{"formula": "wurtzite gallium nitride", "sg": "P6_3mc", "case": "Sc_{Ga}–F_{i} center, charge 0, spin 1/2, about Cs symmetry, nucleus: Ga with 4 N at 1.95 to 1.96 Å, 2.7 Å from the atom with the most spin", "xc": "PBEsol on HSE06 geometries", "remark": "this charge is never the stable one", "C_Q(⁶⁹Ga) [MHz]": 3.91, "Voronoi atomic spin population ρ [electrons]": 0.001}